Calculated properties

compound  space group  theory  result
cubic FeRbN2  Fd-3m  r2SCAN  volume 15.5 Å³/atom
monoclinic vanadium(III) oxyfluoride (VOF)  P21/c  r2SCAN  largest atomic moment 1.53 μB; magnetisation 0.00 T; lead of parallel spins over the best other order -17 meV per magnetic atom
tetragonal AgF4  I4/mmm  PBE  volume 15.7 Å³/atom
trigonal Cr2MnK2Te5  P3m1  r2SCAN+rVV10  density 4.93 g/cm³; cohesive energy 3.27 eV/atom